Q: What does PBEsol give for the (11-20) surface of Ga2Al2NP3 (space group R3m) (3.7 Å film)?
A: The electron affinity χ is 3.59 eV.

Q: What does r2SCAN give for Si substituting for In in Sc3In2AlN6 (space group P2/m) (1 in 4)?
A: The a-axis lattice constant is 5.468 Å, the lattice constant b is 3.169 Å, the c lattice constant is 7.717 Å, the mean dopant–neighbour distance over the 6 closest atoms is 2.088 Å and the change in average atomic volume is -1.447 %.

Q: What does r2SCAN give for the (100) surface of Fe<sub>4</sub>YGe<sub>2</sub> (space group No. 136) (thickness t = 3.6 Å)?
A: The D(E) averaged from about 0.2 eV below to about 0.2 eV above E<sub>F</sub> is 0.833 states/eV per atom, the DOS spin polarization near E<sub>F</sub> is -31.77 % and the maximum spin magnetic moment on a single atom is 2.796 μ_B.

Q: What does r2SCAN+SOC give for Pb substituting for Sn in Ag3In4Sn (space group P3m1) (1 in 4) (remark: doubtful: the cells may differ in a second way, such as a distortion that only some of them made, so their differences needn't come from the stated change)?
A: The D(E) averaged from about 0.4 eV below to about 0.4 eV above E<sub>F</sub> is 0.368 states/eV per atom.